DFT results

La diffusion via vacancies in hexagonal molybdenum monophosphide in #187 (on Mo's site, paired with a vacancy of Mo) was studied in PBEsol on r2SCAN geometries (remark: the same calculation in r2SCAN missed its lab check; a structure wasn't relaxed in its final electronic state; a saddle isn't fully relaxed; an upper bound), where its diffusion activation energy at constant vacancy concentration equals 3.65 eV.

Within RPBE on r2SCAN geometries, Nb diffusion via vacancies in tetragonal Ru2Al3 in #139 (starting from Nb on Ru's site and a vacancy of Ru, whose lowest pair has Nb moved to Al's site) (remark: the same calculation in r2SCAN missed its lab check; an upper bound) is found to have a diffusion activation energy at constant vacancy concentration of 2.75 eV.

Within optB86b-vdW on r2SCAN geometries, Fe diffusion via vacancies in cubic titanium(IV) carbide in #225 (on Ti's site, paired with a vacancy of Ti) (remark: the same calculation in r2SCAN missed its lab check; an upper bound; a lower path may be missing) is found to have a diffusion activation energy at constant vacancy concentration of 5.38 eV.